With rev-vdW-DF2//r²SCAN+rVV10, we obtain for HfCp(NMe2)3 adsorbed on dried amorphous SiO2, with strained, exposed Si and 1.4 free OH per nm² (coverage 0.69 per nm², intact) (remark: the same calculation in r2SCAN+rVV10 missed its lab check; partly dissociated, with a bond stretched by over 18%; one small patch, and a learned potential made the glass; the surface is metastable, as it has a lower form) a ΔE_ads (negative means binding) of -3.19 eV. Calculations on AlCl3 on a Si(100)-(2×1) slab whose dimer atoms each carry one Cl (undissociated, 0.85 molecules/nm²) with RPBE-D3//r²SCAN+rVV10 (remark: not checked against measurements; counts from the monomer, though the vapour can be largely dimers) yield a ΔE_ads (negative means binding) of -0.33 eV.